{"formula": "amorphous InGaZnO4 with a low mass density of 5.53 g cm⁻³", "case": "Ga atom (bonded to 4 O; 3.54 Å from the defect) at an O vacancy holding one H (charge -1; as H on metal; the missing O was bonded to 1 In, 1 Ga and 2 Zn; nearest metals Zn at 1.9 Å, Ga at 1.9 Å, In at 2.3 Å, Zn at 2.4 Å and Ga at 3.5 Å)", "xc": "LAK on r2SCAN geometries", "remark": "such values missed their lab check; a learned potential made the glass; it may ionize in a larger cell; metals trap two of the electrons, and in HSE06 such forms are almost never as stable as charge +1", "quadrupole coupling C_Q of ⁷¹Ga [MHz]": -18.8}